r²SCAN run on WNiP in P-62m finished: electron-phonon resistivity at 300 K = 100.0 μΩ·cm
r²SCAN run on Ta4NbRh in Cmmm finished: electron-phonon resistivity at 300 K = 13.0 μΩ·cm
r²SCAN run on Sc2PdAl8 in P4/mmm finished: electron-phonon resistivity at 300 K = 11.0 μΩ·cm
PBEsol run on L12 MnPd3 finished: electron-phonon resistivity at 300 K = 17.0 μΩ·cm